InAl3P2Sb2 [R3m], (11-20) surface, 10.5 Å film; N12-SX; E_vac − E_CBM 4.0 eV
Cd2Hg2SSe3(11-20) slab [P3m1], 6.4-Å-thick slab; DFT-LDA; ionization potential 6.0 eV
Mg3La4Ge [P4/mmm]; r2SCAN+SOC (remark: doubtful: it includes the strain energy of another functional's geometry); E_form -0.3 eV atom⁻¹
CoC4N2H8O4 [C2/m], sheet, 2 layers; rVV10; maximum local spin moment 2.567 Bohr magnetons
ZrTiSe2S2 [P2/m]; r2SCAN+D3(BJ); theoretical E_g 0.2 eV
Ta2WCN2 [P1], neutral vacancy on the Ta sublattice (6-fold site), vs. pure elements, 36 atoms/cell; HSE06 hybrid DFT (remark: doubtful: it includes the strain energy of another functional's geometry); ΔE_f 5.1 eV
YSi3 [I4/mmm], Ti substituting for Y (site 2 of 2), 12.5% Ti; r2SCAN meta-GGA; electronic density of states near the Fermi level (within about 0.4 eV) 0.384 states/eV per atom
Sr2CaI6 [C2/m]; HSE06+D3; mean layer spacing 7.180 angstrom
SrBi2HfO6 [R3]; r2SCAN meta-GGA; effective mass of electrons 1.04 mₑ
Sr4Ag [R-3m], Pd on the Ag site, on 1 of 7 sublattice sites; BEEF-vdW; electronic density of states near the Fermi level (within about 0.4 eV) 0.971 states/eV per atom
Ti2WCo3AlGe2 [Pm]; HSE06 hybrid DFT; theoretical E_g 0.0 eV
CsPbBr3 [Cmcm], Se on the Br site (4-fold site), on 1 of 18 sublattice sites; HSE06 hybrid DFT; theoretical largest E_g near the Fermi energy 2.520 eV; theoretical gap between the highest occupied and lowest unoccupied levels 0.000 eV
Ti2InN [P6_3/mmc], B on the N site, on 1 of 8 sublattice sites; N12; ΔE_sub 1.8 eV
Ca6Pt5Au(001) slab [Immm], 22.0-Å-thick slab; HISS; theoretical E_g 0.0 eV
Sc2Ni3Zn [P6_3/mmc]; r2SCAN+rVV10; electronic density of states near the Fermi level (within about 0.4 eV) 0.600 states/eV per atom
SrPd2P4(100) slab [I4/mmm], 10.3-Å-thick slab; GGA-PBEsol; E_surf 0.7 J/m2
LaRhSi2(001) slab [Cmcm], 4.2-Å-thick slab; HSE12s+SOC; electronic density of states near the Fermi level (within about 0.2 eV) 0.678 states/eV per atom
Rb2NaMnH6 [P-3m1]; MACE-MPA-0+D3(BJ) (machine-learned potential); G_H 9.34 GPa; Young's modulus (Voigt–Reuss–Hill average) 23.91 GPa; elastic modulus C11 35.28 GPa; elastic modulus C12 12.53 GPa; elastic modulus C13 1.20 GPa; elastic modulus C33 64.57 GPa
ordered Zr3Ga0.5Al0.5 [P-6m2], neutral vacancy on the Zr sublattice (site 2 of 2), supercell of 24 atoms; GGA-PBEsol; electronic density of states near the Fermi level (within about 0.4 eV) 0.952 states/eV per atom
HfZr2TiN2 [Amm2], O on the N site (next to 2 Hf, 2 Ti and 2 Zr), on 1 of 8 sublattice sites; vdW-DF (remark: doubtful: it includes the strain energy of another functional's geometry); ΔE_sub -1.4 eV
Y2RhZn6(11-20) slab [P-3m1], 8.4-Å-thick slab; HSE06 hybrid DFT; theoretical E_g 0.0 eV
ZrSHCl [R3m], neutral vacancy on the S sublattice, vs. pure elements, 28 atoms/cell; PET-OMat-S+D3(BJ) (machine-learned potential); ΔE_f 3.3 eV
Hf2ZrVN4 [R3m]; r2SCAN meta-GGA; atomic volume 11 Å3/atom
LaPdP [P6_3/mmc], Ba on the La site, on 1 of 8 sublattice sites; HSE06 hybrid DFT (remark: doubtful); electronic density of states near the Fermi level (within about 0.4 eV) 0.133 states/eV per atom